DFT results

DFT (r2SCAN) run on amorphous InGaZnO4 quenched at 270 K/ps, O atom (bonded to 2 In, 1 Ga and 1 Zn; 2.79 Å from the defect) at an O vacancy (charge 0; the missing O was bonded to 1 In, 1 Ga and 1 Zn; nearest metals Ga at 1.6 Å, In at 2.4 Å, Zn at 2.5 Å, Zn at 2.8 Å and In at 3.0 Å) (remark: such values missed their lab check; a learned potential made the glass; it may ionize in a larger cell) finished: electric quadrupole coupling constant C_Q of the O-17 nucleus = 1.93 MHz, ηQ = 0.30